orthorhombic NiGeTe (Pmn2$_1$, orthorhombic)
functional: DFT (r2SCAN)
mean ε2 over 800–2500 nm (interband only, no Drude term): 24

tetragonal LaNiAgSn$_2$ (P4/nmm, tetragonal)
functional: DFT (r2SCAN)
mean ε2 over 800–2500 nm (interband only, no Drude term): 24

tetragonal Sc$_2$InSn (P4/mmm, tetragonal)
functional: DFT (r2SCAN)
mean ε2 over 800–2500 nm (interband only, no Drude term): 19

CaTaRh2 (P4/mmm)
functional: DFT (r2SCAN)
mean ε2 over 800–2500 nm (interband only, no Drude term): 27

orthorhombic NiSbTe (Pmn2$_1$, orthorhombic)
functional: DFT (r2SCAN)
mean ε2 over 800–2500 nm (interband only, no Drude term): 27

Rh2IrZn (Cm)
functional: DFT (r2SCAN)
mean ε2 over 800–2500 nm (interband only, no Drude term): 77

orthorhombic ScNiSn$_2$ (Cmcm, orthorhombic)
functional: DFT (r2SCAN)
mean ε2 over 800–2500 nm (interband only, no Drude term): 26

tetragonal LaRh$_2$IrB (P4/mmm, tetragonal)
functional: DFT (r2SCAN)
mean ε2 over 800–2500 nm (interband only, no Drude term): 15

Zn14GaAl (P4/mmm)
functional: DFT (r2SCAN)
mean ε2 over 800–2500 nm (interband only, no Drude term): 28

MoGaAl (P-1)
functional: DFT (r2SCAN)
mean ε2 over 800–2500 nm (interband only, no Drude term): 27

tetragonal ScZr$_3$In$_4$ (P4/mmm, tetragonal)
functional: DFT (r2SCAN)
mean ε2 over 800–2500 nm (interband only, no Drude term): 21

monoclinic Y$_4$Bi$_2$PTe (P2/m, monoclinic)
functional: r2SCAN+rVV10
mean ε2 over 800–2500 nm (interband only, no Drude term): 4.8

Ca3PdPt8 (R-3m)
functional: DFT (r2SCAN)
mean ε2 over 800–2500 nm (interband only, no Drude term): 46

Sc6CuSb2 (P-62m)
functional: DFT (r2SCAN)
mean ε2 over 800–2500 nm (interband only, no Drude term): 24

hexagonal Sr$_4$Zn$_2$GaSi$_5$ (P-6m2, hexagonal)
functional: DFT (r2SCAN)
mean ε2 over 800–2500 nm (interband only, no Drude term): 11

tetragonal Zr$_2$MoRu$_5$B$_2$ (P4/mbm, tetragonal)
functional: DFT (r2SCAN)
mean ε2 over 800–2500 nm (interband only, no Drude term): 22

orthorhombic FeAl$_2$ (Cmcm, orthorhombic)
functional: DFT (r2SCAN)
mean ε2 over 800–2500 nm (interband only, no Drude term): 18

rhombohedral MgPt$_3$Ga$_3$ (R-3, rhombohedral)
functional: DFT (r2SCAN)
mean ε2 over 800–2500 nm (interband only, no Drude term): 34

tetragonal LaRu$_2$As$_2$ (I4/mmm, tetragonal)
functional: DFT (r2SCAN)
mean ε2 over 800–2500 nm (interband only, no Drude term): 16

Sc4Ir2Zn (R-3m)
functional: DFT (r2SCAN)
mean ε2 over 800–2500 nm (interband only, no Drude term): 24

tetragonal MnAu$_3$Zn$_2$ (P4/mmm, tetragonal)
functional: DFT (r2SCAN)
mean ε2 over 800–2500 nm (interband only, no Drude term): 36

cubic EuPb$_3$ (Pm-3m, cubic)
functional: DFT (r2SCAN)
mean ε2 over 800–2500 nm (interband only, no Drude term): 84

orthorhombic ZrGeAs (Pnma, orthorhombic)
functional: DFT (r2SCAN)
mean ε2 over 800–2500 nm (interband only, no Drude term): 20

tetragonal FePd$_5$Zn$_4$ (P4/mmm, tetragonal)
functional: DFT (r2SCAN)
mean ε2 over 800–2500 nm (interband only, no Drude term): 33